DFT results

Compound; Symmetry; Method; Nb 4d PDOS at EF (states/eV/Nb atom); Ni 3d PDOS at EF (states/eV/Ni atom); Sb 5s PDOS at EF (states/eV/Sb atom); Sb 5p PDOS at EF (states/eV/Sb atom)
orthorhombic NiNbSb; Pnma, No. 62; r2SCAN meta-GGA; 0.22; 0.081; 0.004; 0.025